Simulation summary

When a Zn atom (bonded to 4 O; 3.43 Å from the defect) at an O vacancy holding one H (charge +1; as H on metal; the missing O was bonded to 1 In, 2 Ga and 1 Zn; nearest metals Ga at 1.9 Å, Ga at 2.2 Å, In at 2.3 Å, Zn at 2.5 Å and Ga at 3.0 Å) in amorphous InGaZnO4 of low density (4.75 g/cm³) is calculated with DFT (r2SCAN) (remark: not checked against measurements; a learned potential made the glass; without the cell's charged background, about 0.2 eV higher per unit of positive charge; with the core hole its sign may differ), the initial-state Zn 1s core-level shift (CLS) from the mean Zn binding energy in the defect-free film is -0.18 eV and the change in the atom's initial-state Zn 1s binding energy on introducing the defect is 0.01 eV.